First-principles data

crystal, space group, theory, remark, volume per atom [Å3/atom]
YLuGe2O7, "C2, #5", r²SCAN, -, 13.9
ZrCo5Al2, "R-3m, #166", r²SCAN, doubtful, 12.7